With r²SCAN, we obtain for Na$_2$CdGe$_2$S$_6$ [#9] (remark: signs depend on the cell's orientation) an ionic part of the EO coefficient r$_{62}$ of 0.59 pm/V, an ionic part of the EO coefficient r$_{51}$ of -0.25 pm/V, an ionic part of the EO coefficient r$_{21}$ of 0.16 pm/V, an ionic part of the EO coefficient r$_{53}$ of -0.18 pm/V, an ionic part of the EO coefficient r$_{33}$ of 0.23 pm/V and an ionic part of the EO coefficient r$_{11}$ of 0.31 pm/V. With r²SCAN, we obtain for Ba$_2$As$_6$O$_{11}$ [#1] (remark: signs depend on the cell's orientation) an ionic part of the EO coefficient r$_{23}$ of -3.19 pm/V, an ionic part of the EO coefficient r$_{22}$ of -2.64 pm/V, an ionic part of the EO coefficient r$_{42}$ of -2.05 pm/V, an ionic part of the EO coefficient r$_{12}$ of -2.32 pm/V, an ionic part of the EO coefficient r$_{32}$ of -2.07 pm/V and an ionic part of the EO coefficient r$_{43}$ of -2.04 pm/V.